Computed values

TlS₂ (I4/mcm) / r²SCAN+rVV10 / D_calc 6.30 g/cm^3 / ΔE vs. competing phases 25 meV/atom / cohesive energy of the solid 3.04 eV atom⁻¹ / electronic density of states at the Fermi level N(EF) 0.64 per eV per atom